First-principles data

r²SCAN+rVV10 gives Mn2Fe2Ni in I4mm (+1% uniaxial strain along [001]) a density of states within about 0.2 eV of the Fermi level of 0.597 states/eV per atom, a spin polarisation near the Fermi level of -52.14 % and a largest spin moment on one atom of 3.846 μB.
evGW0@r²SCAN gives BSi2As in I-42d, #122 (-0.75% biaxial strain parallel to (001)) a computed smallest direct gap of 0.658 eV.
In experiments on unstrained SiO2 (phase not stated), the density is 2.65 g/cm³ (crystalline). In experiments on unstrained SiO2 (β-tridymite (intermediate), P6322), a = 5.01 Å. HSE06 hybrid DFT gives silica (SiO2) in P6322, #182 (uniaxial strain ε = +2.4% along [0001]) a lattice constant a of 5.032 Å, a lattice constant c of 8.760 Å, a density of 2.078 g/cm³, a mean distance to the nearest neighbour of 1.613 Å, a shortest distance from O to its first shell of neighbours of 1.612 Å and a longest distance from O to its first shell of neighbours of 1.619 Å.
r2SCAN meta-GGA predicts that baddeleyite-type hafnium oxide (uniaxial strain ε = -3.6% along [100]) has a longest distance from O to its first shell of neighbours of 2.225 Å and a mean transverse strain of 0.832 %.
Measurements on unstrained CaO (Fm-3m) find an electronic permittivity of 3.4 (from n squared) and a refractive index of 1.83 (at 589.3 nm, 293 K). DFT (PBEsol) gives calcium oxide (CaO) ([110]–[001] shear strain: +5.4%) a lowest optical phonon at the zone centre (negative if imaginary) of 268.1 cm⁻¹, a mean electronic relative permittivity of 3.865 and a long-wavelength refractive index (mean over directions) of 1.966.
DFT (PBEsol) predicts that HfSn3O8 in P-4m2, #115 (-1.5% strain along the [001] axis, no transverse cell relaxation) (remark: without LO-TO splitting) has a top optical phonon of 748 cm-1.
HSE06 hybrid DFT predicts that ordered Ba5Mg0.5Cd0.5 in I4/mmm, #139 has a volume of 58.8 Å³/atom.
r2SCAN meta-GGA predicts that TiTaV2Ge2 in P4mm has a lowest optical phonon at the zone centre (negative if imaginary) of 89.33 cm⁻¹.
DFT (PBEsol) predicts that Rh2NiZn4 in I4/mmm, #139 has a volume of 14.0 Å³/atom.
PET-OMat-S (machine-learned potential) gives Cd2HgZnS4 in Pmm2 an energy of formation of -0.55 eV/atom.
r²SCAN+D3(BJ) predicts that BeHg2Zn2Te5 in R3m, #160 has a volume of 29.5 Å³/atom.
DFT-LDA predicts that titanium orthosilicate (TiSiO4) in Cmmm, #65 has a hole mass (harmonic mean over directions) of 1.728 m_e, a shear modulus (Hill average) of 154.7 GPa, a Young's modulus (Hill average) of 390.9 GPa, a Poisson's ratio (Hill average) of 0.264 and a longitudinal speed of sound in a polycrystal of 10.54 km/s.
SCAN predicts that NbCo2Cu in Fm-3m has a volume of 12.1 Å³/atom.
HSE06 hybrid DFT gives Ta3AlC2 in P63/mmc, #194 (uniaxial strain ε = +1.5% along [1-100]) a computed band gap of 0.00 eV.
HSE06 hybrid DFT gives cubic titanium carbide (+1.5% strain along the [110] axis, no transverse cell relaxation) a computed band gap of 0.00 eV.
revPBE0 gives CsTe in Pbam, #55 a computed band gap of 2.54 eV.